Calculated properties

Ca1 Cu1 S1 Te2 Y1 (Cmcm, No. 63), Bi_Te center, 1 in every 12 substituted / DFT (r2SCAN) (remark: doubtful) / net spin moment of the cell 0.222 μB / largest spin moment on one atom 0.050 μB
As2 Cd1 (I4122, No. 98), Nb_Cd center, 1 in every 8 substituted / TASK / net spin moment of the cell 1 μB / largest spin moment on one atom 0.814 μB
Al5 As3 Ga2 P4 (R3m, No. 160), Si_P center (site 3 of 4), 1 in every 16 substituted / DFT (r2SCAN) (remark: doubtful: the moment doesn't fit the electron count, so bands are partly filled on this k-mesh) / net spin moment of the cell 0.556 μB / largest spin moment on one atom 0.122 μB
HfS3 (P21/m), Y substituting for Hf, 1 in 8 / mTASK / net spin moment of the cell 1 μB / largest spin moment on one atom 0.082 μB
HgZnC4N4Se4 (I-4), B substituting for C, 1 in 8 / LDA+U / net spin moment of the cell 1 μB / largest spin moment on one atom 0.174 μB
Ga2 In4 Se5 Te1 (P3m1, No. 156), Ge_Ga center (next to 1 In and 3 Se), 1 in every 6 substituted / r²SCAN+D3(BJ) (remark: doubtful: the moment doesn't fit the electron count, so bands are partly filled on this k-mesh) / net spin moment of the cell 0.876 μB / largest spin moment on one atom 0.146 μB
RbLuO2 (P63/mmc), neutral Lu vacancy, 32-atom cell / r²SCAN+D3(BJ) / net spin moment of the cell 2.98 μB / largest spin moment on one atom 0.475 μB
Cs2ZrI3Cl3 (Fmm2), Te substituting for Cl (site 2 of 2), 16.7% Te / DFT (PBEsol) (remark: doubtful) / net spin moment of the cell 0.111 μB / largest spin moment on one atom 0.039 μB
Pb3 S4 Sn1 (Amm2, No. 38), As_S center (next to 3 Pb and 2 Sn), 1 in every 12 substituted / LMBJ / net spin moment of the cell 0.926 μB / largest spin moment on one atom 0.155 μB
F2 Mn1 O6 S2 (P-3, No. 147), Cu_i[0] center, 33-atom simulation cell / DFT-LDA / net spin moment of the cell 16 μB / largest spin moment on one atom 4.853 μB
Ge1 Ni3 (P63/mmc, No. 194), Ni_Ge[0] center, 24-atom simulation cell / HSEsol (remark: doubtful) / net spin moment of the cell 9.884 μB
Mo2 O8 Pr1 Tl1 (P4/nnc, No. 126), W_Mo center, 1 in every 4 substituted / TASK / net spin moment of the cell 4 μB / largest spin moment on one atom 1.821 μB